{"formula": "Sr2Rh2GeSi", "sg": "P4mm", "xc": "TPSS", "formation energy [eV/atom]": -0.7}
{"formula": "K3Ba6Bi2SbO3", "sg": "C2/m", "xc": "LDA", "remark": "doubtful: it includes the strain energy of another functional's geometry", "formation energy [eV/atom]": -1.8}
{"formula": "V3Rh2Pt intermetallic", "sg": "P4/mmm", "xc": "PBEsol", "formation energy [eV/atom]": -0.4}
{"formula": "TaIrCo4", "sg": "F-43m", "xc": "LDA", "remark": "doubtful", "formation energy [eV/atom]": -0.2}
{"formula": "LaCuSn2 intermetallic", "sg": "Cmcm", "xc": "PBEsol", "formation energy [eV/atom]": -0.6}
{"formula": "Mn2FeSi", "sg": "F-43m", "xc": "HSE06", "remark": "doubtful: it includes the strain energy of another functional's geometry", "formation energy [eV/atom]": 0.2}
{"formula": "tin scandium telluride (SnSc4Te7)", "sg": "P-3m1", "xc": "HSE06", "remark": "doubtful: it includes the strain energy of another functional's geometry", "formation energy [eV/atom]": -1.2}
{"formula": "CaIr2In2 intermetallic", "sg": "I4/mmm", "case": "started as Fmmm", "xc": "r²SCAN", "formation energy [eV/atom]": -0.4}
{"formula": "BaPbIrGe2", "sg": "I4mm", "xc": "vdW-DF2", "formation energy [eV/atom]": -0.4}
{"formula": "Ti3Co4Pt intermetallic", "sg": "R-3m", "xc": "rMS-RPBEl", "formation energy [eV/atom]": -0.5}
{"formula": "lanthanum cobalt platinum silicide (LaCoPtSi2)", "sg": "P4/nmm", "case": "spins ferromagnetic", "xc": "PBEsol", "formation energy [eV/atom]": -1.0}
{"formula": "Ti2Pt2S6TeSe", "sg": "P1", "xc": "LDA", "remark": "doubtful: it includes the strain energy of another functional's geometry", "formation energy [eV/atom]": -1.0}
{"formula": "Ni7PtAl4 intermetallic", "sg": "Pm", "xc": "r²SCAN", "formation energy [eV/atom]": -0.6}
{"formula": "MgAuSn2 intermetallic", "sg": "Cmcm", "xc": "PET-OMat-S (machine-learned potential)", "formation energy [eV/atom]": -0.2}
{"formula": "Mo2TaVSe8", "sg": "Pmm2", "xc": "r2SCAN+D3(BJ)", "formation energy [eV/atom]": -0.8}
{"formula": "Mg2SnO3", "sg": "P2/m", "xc": "MACE-MPA-0 (machine-learned potential)", "formation energy [eV/atom]": -2.0}